First-principles data

SiBCP (011̄2) [R3m] by r2SCAN+rVV10 (remark: may be polar) → surface energy per unit area 2.42 J m-2
SrCa₂Pt₂Zn₂P₄ [P3̄m1] by DFT (r2SCAN) → modulus of rigidity (G) 44 GPa, Young's modulus 112 GPa